zinc-blende CdTe, In_Cd-H_i associate, charge 0, C3v symmetry, local vibrational mode: the 2nd highest of 3, a bend or wag of H across its bond to In, 2-fold degenerate by DFT (r2SCAN) => harmonic frequency shift on replacing the defect's hydrogen with deuterium -162.4 1/cm, harmonic H/D frequency ratio with the defect's H replaced by D 1.407
a single Bi adatom on bare cubic TaN(100), distorted by transition-state theory on r2SCAN+rVV10 with rev-vdW-DF2's prefactor (remark: this method missed its lab check on barriers; the slab's magnetism may be an artefact; a soft, vacancy-free slab, unlike the real crystal) => jump rate per path along the easiest diffusion direction at 25 °C 1.7e+07 s⁻¹, jump rate per path along the easiest diffusion direction at 100 °C 1.5e+08 s⁻¹, jump rate per path along the easiest diffusion direction at 250 °C 1.8e+09 s⁻¹, jump rate per path along the easiest diffusion direction at 400 °C 7.2e+09 s⁻¹
diamond cubic Si (Fd-3m), Au_Si-Ge_Si associate, charge +1, spin 1, about Cs symmetry, nucleus: Si with 4 Si at 2.34 to 2.36 Å, 3.88 Å from the atom with the most spin, mean of 2 alike by r2SCAN on HSE06 geometries (remark: the ground state is unsure) => net spin within the atom's Voronoi cell 0.037 electrons
freestanding Hf0.5Zr0.5O2 membrane with (001) faces and 6 cation layers, derived from the monoclinic P21/c polymorph, Hf and Zr in alternate planes, 2×1 cell, bare, doped with 1 Ta for Hf and 1 N for O per 53 Å² cell, dopants in the outermost cation layer at the face with the lower vacuum level before doping by r2SCAN+rVV10 (remark: not checked against measurements; the k-mesh can miss a band edge) => ionization energy of the face with the higher pre-doping vacuum level 7.75 eV, ionisation energy at the face with the lower vacuum level before doping 6.89 eV, electron affinity of the surface that had the higher vacuum level before doping 4.10 eV, electron affinity at the face with the lower pre-doping vacuum level 3.23 eV, theoretical band gap (counting any surface states) 3.65 eV